1. Pb2SrO2Cl2 in C2/m: rVV10 volume 24.5 Å³ per atom
2. sodium tin chloride Na2SnCl4 in Cmmm: PET-OMat-S (machine-learned potential) volume 28.3 Å³ per atom
3. ordered Zn0.625Cd0.375S0.25Se0.5Te0.25 in Cm: GGA-PBEsol volume 25.0 Å³ per atom
4. Cs2CeI3Br3 in P1: HSE (remark: doubtful: this method may have relaxed the cell to another structure than the given one) volume 46.0 Å³ per atom
5. ordered In0.4Al0.6P0.4As0.6 in Imm2: r²SCAN volume 23.9 Å³ per atom
6. Ga4P3Bi in P-43m: PET-OMat-S+D3(BJ) (machine-learned potential) volume 22.8 Å³ per atom
7. CuAl2-type iron digermanide: PET-OMat-S (machine-learned potential) volume 14.6 Å³ per atom
8. Sn4PtIrCaSr in Amm2: r²SCAN volume 23.6 Å³ per atom
9. HfP2O6ClF in P3m1: HSE06+D3 volume 16.5 Å³ per atom
10. barium strontium iron oxide Ba2SrFe3O9 in P-3m1: r²SCAN volume 11.9 Å³ per atom
11. ordered Ta0.5Nb0.5MoCo5Al in Imm2: r²SCAN volume 11.9 Å³ per atom
12. Cs2CuBrCl6 in I4/mmm: PET-OMAD-S (machine-learned potential) volume 29.4 Å³ per atom